An ordered monolayer of the carboxylic acid C8H8O2 (R-COOH → RCOO* + ½ H2, R = benzyl) on clean NiAl(110) surface (molecular coverage 4.33 nm⁻², 2 per periodic cell) was studied in r²SCAN+rVV10 on rev-vdW-DF2 geometries (remark: not checked against measurements), where its per-molecule reaction energy ΔEr (from the uncoated surface and gaseous reactant, ΔEr < 0 favorable) equals -1.92 eV and its work function of the bare surface equals 4.86 eV. Within optB88-vdW on rev-vdW-DF2 geometries, an ordered monolayer of the alkyne C20H38 (C-H* + R-C≡CH → C-CH=CHR*, R = octadecyl) on H-saturated diamond(111) with a single H bonded to each surface C atom (molecular coverage 3.65 nm⁻², 1 per periodic cell) (remark: not checked against measurements) is found to have a per-molecule reaction energy ΔEr (from the uncoated surface and gaseous reactant, ΔEr < 0 favorable) of -3.23 eV.